rhombohedral Al$_{2}$In$_{5}$P$_{4}$As$_{3}$ in R3m; PBEsol; softest optical mode frequency at q = 0 (negative if unstable) 28.69 cm-1
tetragonal CuPtTi$_{4}$ in P4/mmm, on the lattice of Ti4PtAg; PET-OMat-S (machine-learned potential); softest optical mode frequency at q = 0 (negative if unstable) 65.38 cm-1
In3N2 in R-3m; rVV10; softest optical mode frequency at q = 0 (negative if unstable) 69.38 cm-1
monoclinic La$_{4}$AsPI$_{4}$ in C2/m; rVV10; softest optical mode frequency at q = 0 (negative if unstable) 54.09 cm-1
tetragonal CaPbF$_{4}$ in I4$_{1}$/amd; PET-MAD-S 1.6 (machine-learned potential); softest optical mode frequency at q = 0 (negative if unstable) 81.52 cm-1
rhombohedral Hf$_{2}$SbS in R3m; MACE-MPA-0 (machine-learned potential); softest optical mode frequency at q = 0 (negative if unstable) 80.76 cm-1
tetragonal GaPt$_{2}$TiLa in I$\bar{4}$m2; PBEsol; softest optical mode frequency at q = 0 (negative if unstable) 84.94 cm-1; phonon-limited in-plane resistivity ρ$_{ab}$ at 300 K 47.04 micro-ohm cm; phonon-limited resistivity along the c axis at 300 K 211.8 micro-ohm cm; λ$_{ep}$ 0.489; electron MFP at 300 K 2.890 nm
tetragonal Pt$_{5}$CdP in P4/mmm; PET-OMat-S (machine-learned potential); softest optical mode frequency at q = 0 (negative if unstable) 48.33 cm-1
chalcostibite CuSbS$_{2}$, -0.8% uniaxial strain along [010]; HSE06; softest optical mode frequency at q = 0 (negative if unstable) 34.23 cm-1
rhombohedral NiTiSi$_{4}$ in R$\bar{3}$m; HSE06; softest optical mode frequency at q = 0 (negative if unstable) 154.6 cm-1
tetragonal TiNbSb in P4/nmm; PBEsol; softest optical mode frequency at q = 0 (negative if unstable) 63.37 cm-1
tetragonal PbAg$_{2}$SrS$_{4}$ in I$\bar{4}$2m, -1.5% uniaxial strain along [100]; r²SCAN; softest optical mode frequency at q = 0 (negative if unstable) 58.16 cm-1
orthorhombic Pt$_{4}$CoFeTa$_{2}$ in Cmmm; r²SCAN; softest optical mode frequency at q = 0 (negative if unstable) 78.83 cm-1
cubic PbNiCoCd in F$\bar{4}$3m, on the lattice of CdRhNiPb; SevenNet-0 (machine-learned potential); softest optical mode frequency at q = 0 (negative if unstable) 39.84 cm-1
tetragonal InMgCa in P4/nmm, at 1 GPa; PBEsol; softest optical mode frequency at q = 0 (negative if unstable) 72.36 cm-1
Mg$_2$AuCu in Fm-3m, #225; PBEsol; softest optical mode frequency at q = 0 (negative if unstable) 83.50 cm-1; λ$_{ep}$ 0.341; electron MFP at 300 K 17.34 nm
tetragonal PdFe in I4$_{1}$/amd, +1% biaxial strain in the (001) plane, other dimensions held; r²SCAN; softest optical mode frequency at q = 0 (negative if unstable) -273.5 cm-1
orthorhombic MnCa$_{2}$O$_{3}$ in Immm; r²SCAN; softest optical mode frequency at q = 0 (negative if unstable) 176.5 cm-1
cubic VAlO$_{4}$ in F$\bar{4}$3m, -1% biaxial strain in the (001) plane; HSE06; softest optical mode frequency at q = 0 (negative if unstable) -40.79 cm-1
Al5P2As2Sb in R3m, at 6 GPa; MACE-MPA-0 (machine-learned potential); softest optical mode frequency at q = 0 (negative if unstable) 45.90 cm-1
orthorhombic B$_{2}$PAs in Pmc2$_{1}$, +2.4% biaxial strain in the (001) plane; PBEsol; softest optical mode frequency at q = 0 (negative if unstable) 137.0 cm-1
tetragonal Zn$_{4}$MgSe$_{5}$ in I$\bar{4}$m2, -4.5% biaxial strain in the (001) plane; r²SCAN; softest optical mode frequency at q = 0 (negative if unstable) 44.64 cm-1; relative permittivity ε$_{r}$ (electronic contribution, averaged over directions) 5.937; long-wavelength refractive index n$_{∞}$ averaged over polarisation directions 2.437; birefringence n$_{∥}$ − n$_{⊥}$ relative to the optic axis 0.040
K2MgGeSe4 in I-42m, +3.6% biaxial strain in the (110) plane, other dimensions held; r²SCAN; softest optical mode frequency at q = 0 (negative if unstable) 64.61 cm-1; relative permittivity ε$_{r}$ (electronic contribution, averaged over directions) 4.484; long-wavelength refractive index n$_{∞}$ averaged over polarisation directions 2.118
trigonal AlWC$_{2}$ in P3m1; PBEsol; softest optical mode frequency at q = 0 (negative if unstable) 174.4 cm-1